Simulation summary

Calculations on a hydroxyl's H at interstitial H (charge +1) in a-InGaZnO₄ obtained at a quenching rate of 3 K ps⁻¹ with HSE06 on r2SCAN geometries (remark: such values missed their lab check, which had only other elements; a learned potential made the glass; some sites include a lasting rearrangement of the glass) yield an avg. absolute ²H QCC (C_Q, 26 sites) of 0.235 MHz, a smallest absolute ²H quadrupole coupling constant C_Q among 26 sites of 0.145 MHz, a largest ²H NMR quadrupolar coupling magnitude C_Q in a set of 26 sites of 0.301 MHz, a 1σ dispersion in the magnitude of C_Q (e²qQ/h) for ²H over 26 sites of 0.040 MHz, a site-averaged ²H NMR quadrupolar coupling magnitude C_Q (4 sites whose oxygen is bonded to 2 indium and 1 zinc neighbours) of 0.272 MHz and a site-averaged ²H NMR quadrupolar coupling magnitude C_Q (3 sites whose oxygen is bonded to 1 indium and 1 gallium neighbours) of 0.211 MHz. With DFT-r2SCAN, we obtain for Al₂O₃ in R3̄c (corundum structure, uniaxial compression along [0001], all other stress components relaxed) a (V − V_0)/V_0 at 12% strain in compression of -6.9 %, a (V − V_0)/V_0 at 14% strain in compression of -7.9 %, a (V − V_0)/V_0 at 16% strain in compression of -8.9 %, a (V − V_0)/V_0 at 18% strain in compression of -9.9 %, a (V − V_0)/V_0 at 20% strain in compression of -10.8 % and a (V − V_0)/V_0 at 22% strain in compression of -11.8 %. Calculations on the reaction P (adatom) + As (top layer) → P (top layer) + As (adatom) (incorporation of an adatom) on clean Si(001)-2×1 terminated by a monolayer of As (lateral cell area of 2.36 nm²) with r2SCAN+rVV10 (remark: not checked against measurements) yield an energy change on incorporation (negative if favorable) of -0.25 eV. Calculations on H interstitial in amorphous In-Zn-O (In:Zn = 2:1) (sample average) with DD-PBE0 (remark: a learned potential made the glass; not checked against measurements) yield a charge transition level ε(+1/-1) below the CBM using the lowest-energy site of each charge state (-1 state restricted to the hydride) of -0.99 eV. With r2SCAN-D4//ωB97X-D3(BJ), we obtain for gaseous Ru(acac)2(CO) (name: bis(acetylacetonato)(carbonyl)ruthenium) (remark: not checked against measurements) a VIE of 6.85 eV, an adiabatic ionization energy of 6.61 eV, an EA_ad of 1.15 eV and a vertical electron detachment energy of the anion of 1.96 eV. With ωB97M-V/SMD//B3LYP-D4 with 12 explicit outer waters, we obtain for the aqueous equilibrium [Ru(C2H8N2)(H2O)4]³⁺ + C2H8N2 ⇌ [Ru(C2H8N2)2(H2O)2]³⁺ + 2 H2O (ligand, in any protonation state: ethylenediamine) (remark: this method missed its lab check; the method's mean absolute error on like measurements is 1.8 log units; a structure keeps a stray imaginary mode) a log10 of the complex formation constant at 25 °C of 16.1 and a standard Gibbs free energy change for the reaction at 25 °C of -92.0 kJ mol⁻¹. Calculations on the BH + Cl⁺ + 2e⁻ channel in the electron ionization of gas-phase BHCl with B2GP-PLYP-D3(BJ)//ωB97X-D3(BJ) (remark: not checked against measurements) yield a 0 K thermochemical threshold energy of 17.39 eV. With transition-state theory on rev-vdW-DF2//r2SCAN+rVV10, we obtain for the reaction AcOH → OAc* + H* (by O-H scission; AcOH = acetic acid) on clean Co(0001) surface (in-plane cell area 0.84 nm², pressure of the gas 10 Pa) (remark: this method missed its lab check on sticking probabilities) an Arrhenius activation energy of the reaction from the adsorbed state at 250 °C of 0.32 eV, a decadic logarithm of the rate coefficient in s⁻¹ for reaction out of the adsorbed state at 250 °C of 9.6, a log10 k_r (reverse reaction, k_r in s⁻¹) at 250 °C of 3.0 and a log10 of the reactive sticking coefficient at 250 °C of -0.8.